Simulation summary

Compound & Symmetry & System & Functional & Remark & Result \\
\hline
V_O with 2 added H near the a-HfO$_2$/a-SiO$_2$ interface & - & d$_{int}$ = 1.2 Å (in a-HfO$_2$, from interface #1) & DFT (r2SCAN) & one site in one model; the passivant doesn't stay bonded at the defect; the same calculation in HSE06 missed its lab check & transition level above valence band of amorphous HfO2 (+4/+2) 2.01 eV \\
HfO2 & Pca21 & C on O's site, on the O site with 4 Hf neighbours at a mean 2.18 Å, net spin 0 μB at charge +2 and 1 μB at charge +1, in a metastable form at charge +1 & hybrid DFT (HSE06) & it has rearranged away from the named sites; such values missed their lab check & emission width at 0 K (hole capture at charge +1) 0.50 eV \\
subsurface interstitial N under the Al-terminated γ-TiAl(110) surface & - & indices of the four-atom cell, the most weakly bound atom of an adsorbed layer of 4.4 N atoms/nm² (3 per cell), with the others left on the surface, most stable site 2.15 to 5 Å deep & r²SCAN+rVV10 on rescaled rev-vdW-DF2 geometries & the same calculation in rev-vdW-DF2 missed its lab check on pure metals; the slab may have a lower magnetic state & energy relative to N on the surface -1.12 eV \\
(010)-oriented monoclinic HfO$_2$ between (110)-oriented molybdenum electrodes with an additional 5.6 oxygen atoms per square nanometre & - & Si on Mo's site (0.4 Å into the electrode from the electrode's outer plane; nearest its centre are Si at 0.0 Å, Mo at 2.5 Å and Mo at 2.5 Å) in a stack & PBEsol on r²SCAN geometries & atoms' shifts narrowly missed their lab check; one small model of the interface; includes a wider rearrangement of the stack & initial-state Mo 3d binding-energy shift caused by the defect (mean over 2 atoms 2.5 Å from the defect's centre) -0.12 eV; initial-state Mo 3d binding-energy shift caused by the defect (one atom 2.6 Å from the defect's centre, the lower in value of 2 sorts there) 0.03 eV; initial-state Mo 3d binding-energy shift caused by the defect (one atom 2.6 Å from the defect's centre, the higher in value of 2 sorts there) 0.11 eV; initial-state Mo 3d binding-energy shift caused by the defect (one atom 2.7 Å from the defect's centre) -0.11 eV; initial-state O 1s binding-energy shift caused by the defect (one atom 2.8 Å from the defect's centre) -0.35 eV; initial-state Mo 3d binding-energy shift caused by the defect (mean over 2 atoms 2.8 Å from the defect's centre) 0.05 eV \\